Q: What does r2SCAN meta-GGA give for an In atom (bonded to 5 O at 2.07 to 2.26 Å) in amorphous InGaZnO₄ generated with a cooling rate of 3 K/ps (non-defective cell, melt-quench realization 8) (remark: such values missed their lab check, which had only other elements; a learned potential made the glass; the sign means little, as η is near 1)?
A: The quadrupole coupling C_Q of ¹¹⁵In is 151 MHz and the field-gradient asymmetry η is 0.94.

Q: What does r²SCAN ΔSCF on r²SCAN+rVV10 geometries give for a C atom (bonded to 3 H and C; one of 3 alike) of intact adsorbed tBuCOOH on pristine Mo(110) (surface coverage 0.89 nm⁻²) (remark: its lab check passed, but had no case like this)?
A: The core-level C 1s binding energy (from the Fermi level, calibrated to one measured line) is 284.53 eV.

Q: What does transition-state theory on rev-vdW-DF2//r²SCAN+rVV10 give for bis(diethylamino)silane adsorbed on methylated amorphous SiO₂ with 2.8 Si-CH₃/nm² and 1.4 OH/nm² (model of SiOCH) (A = 1.45 nm², P = 10 Pa) (remark: not checked against measurements; one patch of a glass that a learned potential made; the slab may have a lower form)?
A: The log10 of the equilibrium fractional coverage by the intact molecule, ignoring reactions (250 °C) is -7.0.

Q: What does r²SCAN+rVV10 give for t-phase Hf₀.₅Zr₀.₅O₂ (P42/nmc) with 6.25% Al (cation-site basis) and 1.56% compensating O vacancies (O-site basis) (in-plane lattice fixed to the polar phase's (001) plane at -2% biaxial strain, most stable orientation of this phase, one Hf₁₅Zr₁₅Al₂O₆₃ special quasirandom structure)?
A: The mean Bader charge of Al is 2.59 e, the mean Bader charge of Hf is 2.73 e, the mean Bader charge of Zr is 2.69 e and the mean Bader charge of O is -1.37 e.

Task: estimate the transition-state theory on rev-vdW-DF2//r²SCAN+rVV10 result for the reaction O-H* + HfCl4 → O-HfCl3* + HCl at a full inhibitor layer of acetylacetone (enol) (bound by Hacac + OH* → C5H7O2* + H2O; 3.3 per nm²) on amorphous HfO₂ with 6.7 OH/nm² (A = 1.19 nm², P = 10 Pa) (remark: not checked against measurements; from a constrained structure, not a true saddle; one patch of a glass that a learned potential made; the top may be a constrained point on the way into the layer; with estimated vibrations).
Answer: log10 of the rate constant of the reaction from the adsorbed state in s⁻¹ (250 °C) 3.6

Q: What does HSE06 + a hydrogenic model with r²SCAN's band mass give for the Znᵢ defect in alpha-Ga₂O₃ (remark: a lower state may be missing; the host's gap may be too narrow; this method missed its lab check)?
A: The transition level above valence band (+2/+1) is 4.57 eV, the transition level below conduction band (+2/+1) is 0.07 eV, the transition level above valence band (+1/0) is 4.62 eV and the transition level below conduction band (+1/0) is 0.02 eV.

Task: estimate the ωB97M-V//ωB97X-D3(BJ) result for the reactant-side complex (CH₃CH₂OH + SiF(OSiH₃)₃ → HF + Si(OSiH₃)₃(OCH₂CH₃), gas phase) (singlet; second reactant: a molecular model of a fluoride; surface modeled: silica) (remark: not checked against measurements).
Answer: enthalpy at 298 K relative to the separated reactants -33.9 kJ/mol

Q: What does HSE06 + Boltzmann transport with a constant mean free path give for tetragonal strontium silver silicide SrAg₂Si₂ in I4/mmm (r2SCAN-optimized geometry) (remark: the same calculation in r2SCAN missed its lab check; a component's sign depends on the scattering that is assumed)?
A: The ordinary weak-field Hall coefficient at 295 K (negative if electron-like) (field along a) is -0.706 ×10⁻¹⁰ m³/C, the ordinary weak-field Hall coefficient at 295 K (negative if electron-like) (field along c) is 0.051 ×10⁻¹⁰ m³/C and the ordinary weak-field Hall coefficient at 295 K (negative if electron-like) (averaged over directions) is -0.454 ×10⁻¹⁰ m³/C.

Task: estimate the r2SCAN meta-GGA result for Cd-doped wurtzite ZnO with Cd on 50% of cation sites (single-domain, fully relaxed Zn₂₄Cd₂₄O₄₈ supercell, one special quasi-random structure) (remark: not checked against measurements; the gap is narrow, which makes responses unsure).
Answer: piezoelectric constant e33 1.53 C/m², piezoelectric constant e31 -0.62 C/m², piezoelectric constant e15 -0.51 C/m² and piezoelectric constant e31,f of a clamped film -1.67 C/m²

Q: What does r²SCAN molecular dynamics give for the recoil ejection of Cl from the surface of β-Si3N4(0001) with 6.0 NH2 and 6.0 NH per nm², then modified (added HCl: 0.7 per nm²) (kick along the outward normal to the Cl atom, which has no covalent bonds to the surface and is outermost, 1.50 nm² cell at 0 K, one trajectory after a recoil of 5.736 eV)?
A: The kinetic energy of the Cl along the normal (at 10.3 fs) is 5.51 eV, the kinetic energy of the Cl along the normal (at 19.3 fs) is 5.10 eV, the kinetic energy of the Cl along the normal (at 28.3 fs) is 4.67 eV, the kinetic energy of the Cl along the normal (at 38.8 fs) is 4.24 eV and the kinetic energy of the Cl along the normal (at 49.3 fs) is 3.90 eV.

Q: What does r²SCAN with half a core hole give for an O atom (of a hydroxyl; neighbours Ga at 1.85 Å (which has 4 O), In at 2.11 Å (6 O); H at 1.003 Å; 1.0 Å from the defect) at interstitial H (charge +1; as a hydroxyl; nearest metals Ga at 2.5 Å, Ga at 2.5 Å, In at 2.6 Å, Ga at 2.9 Å and Ga at 3.3 Å) in a-InGaZnO (In:Ga:Zn = 1:2:1) (remark: such values missed their lab check; a learned potential made the glass)?
A: The shift of the onset of the O K-edge absorption (relative to the same atom without the defect) is 2.33 eV and the shift of the centroid of the O K-edge absorption (relative to the same atom without the defect) is 2.13 eV.

Task: estimate the HSE06 hybrid DFT result for near-interfacial V_O in an amorphous Al₂O₃/SiO₂ bilayer, both layers amorphous (site in the amorphous Al₂O₃ film, 2.6 Å off interface 1, CN = 3 (Al)) (remark: one site in one model; this method missed its lab check).
Answer: isotropic Al-27 hyperfine coupling of the atom with the most spin (charge state +1) 1339.1 MHz

Q: What does ωB97M-V//ωB97X-D3(BJ) give for gaseous MoCl3(NCMe)2⁺ (triplet, cation of: bis(acetonitrile)trichloromolybdenum) (remark: the singlet is spin-contaminated, so the true gap is probably about twice this)?
A: The electronic energy of the singlet relative to the triplet is 0.35 eV.

Q: What does HSE06 hybrid DFT give for the Cuᵢ defect in corundum (Al₂O₃) (most stable geometry for each charge state) (remark: the supercell may bias an open shell's anisotropy; not checked against measurements)?
A: The transition level above the valence band top at a hydrostatic volume change of -1.5% (+2/+1) is 2.791 eV, the transition level above the valence band top at a hydrostatic volume change of +1.5% (+2/+1) is 2.848 eV, the transition level above the valence band top at -2% biaxial strain in the (001) plane (+2/+1) is 2.791 eV, the transition level above the valence band top at +2% biaxial strain in the (001) plane (+2/+1) is 2.612 eV, the transition level above the valence band top at -1% strain under uniaxial stress along [100] in the most favourable orientation (+2/+1) is 2.835 eV and the transition level above the valence band top at +1% strain under uniaxial stress along [100] in the most favourable orientation (+2/+1) is 2.813 eV.

Task: estimate the rev-vdW-DF2//r²SCAN+rVV10 result for the reaction [CH3O3S]* + Hf(NMe2)4 → NMe2* + [CH3O3S]Hf(NMe2)3* (Hf(NMe2)4 = tetrakis(dimethylamido)hafnium) at a full inhibitor layer of methanesulfonic acid (bound by MeSO3H → CH3SO3* + ½ H2; 6.1 per nm²), less one molecule per cell, on bare W(110) surface (lateral cell area: 1.48 nm²) (remark: not checked against measurements; a lower path may exist; an unconfirmed saddle; its electronic state is in doubt).
Answer: activation barrier (from the adsorbed state) 2.47 eV

Q: What does r²SCAN on HSE06 geometries give for the Au_{Si}–B_{Si} complex in diamond cubic Si in Fd3̄m (charge 0, spin 1, about C1 symmetry, nucleus: Si with 4 Si at 2.35 to 2.39 Å, 3.6 Å from the atom with the most spin, mean of 2 alike) (remark: the ground state is unsure; the isotropic part lacks core polarization)?
A: The isotropic ²⁹Si hyperfine coupling a is -23.2 MHz and the axial ²⁹Si hyperfine coupling b (A∥ = a + 2b) is -3.33 MHz.

Task: estimate the PBEsol on r²SCAN geometries result for the intrinsic-type stacking fault on the (111) plane of cubic gallium antimonide GaSb in F4̄3m (2% biaxial tensile strain in the plane) (remark: not checked against measurements).
Answer: fault energy 57.4 mJ/m²

Task: estimate the DFT (PBEsol) result for Er-doped wurtzite AlN with Er on 33.3% of cation sites (cell and ions relaxed to zero stress, single Al₃₂Er₁₆N₄₈ SQS cell) (remark: the same calculation in HSE06 missed its lab check; 4f levels left out).
Answer: calculated band gap (counting any defect levels) 2.78 eV

Q: What does r2SCAN meta-GGA give for the Ni_{Rh} defect in fcc Rh?
A: The local moment on the solute is 0.9 μB and the change in the total moment from the defect is 2.5 μB.

Q: What does CCSD(T)//ωB97X-D3(BJ) give for the reaction GeHF(g) + e⁻ → GeF⁺(g) + H(g) + 2e⁻ (remark: not checked against measurements)?
A: The thermochemical threshold energy at 0 K is 10.34 eV.

Task: estimate the r2SCAN meta-GGA result for an O atom (bonded to 2 In and 2 Zn; 3.84 Å from the defect) at interstitial H (charge +1; as a hydroxyl; nearest metals Zn at 2.3 Å, Zn at 2.4 Å, In at 2.4 Å, Zn at 2.4 Å and In at 2.8 Å) in amorphous In-Zn-O with In:Zn = 1:2 (remark: not checked against measurements; a learned potential made the glass; without the cell's charged background, about 0.2 eV higher per unit of positive charge; with the core hole its sign may differ).
Answer: initial-state O 1s binding-energy shift (relative to its element's mean in the defect-free film) 0.24 eV and initial-state O 1s binding-energy shift (relative to the same atom without the defect) 0.01 eV

Task: estimate the ωB97X-D3(BJ) result for gaseous ZrH3(SH)⁻ (doublet, anion of: trihydrido(sulfanyl)zirconium).
Answer: zero-point energy 0.624 eV, lowest harmonic wavenumber 223 cm-1 and highest harmonic wavenumber 2645 cm-1

Q: What does LAK give for hexagonal LiPd intermetallic in P6̄m2 (r2SCAN-optimized geometry)?
A: The ballistic conductance per area (across the (0001) plane) is 0.284 ×10¹⁵ S/m², the ballistic conductance per area (across the (10-10) plane) is 0.693 ×10¹⁵ S/m², the ballistic conductance per area (across the (11-20) plane) is 0.741 ×10¹⁵ S/m² and the ballistic conductance per area (across the (10-11) plane) is 0.627 ×10¹⁵ S/m².

Q: What does B3LYP-D4/C-PCM with no outer waters give for aqueous [Ni(C5H7NO4)(H2O)3] (octahedral, triplet, ligand bound by 1 amine N and 2 carboxyl O; ligand, in any protonation state: L-glutamate)?
A: The shortest bond length from Ni to the ligand's carboxyl O is 2.041 Å, the longest bond length from Ni to the ligand's carboxyl O is 2.047 Å, the bond length from Ni to the ligand's amine N is 2.064 Å, the shortest bond length from Ni to water is 2.127 Å and the longest bond length from Ni to water is 2.147 Å.